{"compound": "I-42d MgGeAs2(110) on I-42d CdSnP2(110)", "method": "r²SCAN+rVV10", "ideal work of adhesion [J m⁻²]": 1.63, "d_min across the interface [Å]": 2.34, "interface dipole [eV]": -0.18}
{"compound": "P6_3/mmc BN(0001)/P6_3mc GaN(0001)A stack", "method": "r²SCAN+rVV10", "ideal work of adhesion [J m⁻²]": 0.58, "d_min across the interface [Å]": 1.58, "interface dipole [eV]": 0.75}
{"compound": "Pnma GdScO3(001) on P42/mnm SnO2(100)", "method": "r²SCAN+rVV10", "ideal work of separation (W_sep) [J m⁻²]": 2.85, "minimum atom–atom distance between film and substrate [Å]": 1.99, "interface dipole [eV]": -2.70}
{"compound": "Pna2_1 BeSiN2(010)/F-43m InSb(110) stack", "method": "r²SCAN+rVV10", "ideal work of separation (W_sep) [J m⁻²]": 0.68, "minimum atom–atom distance between film and substrate [Å]": 2.13, "interface dipole [eV]": 0.70}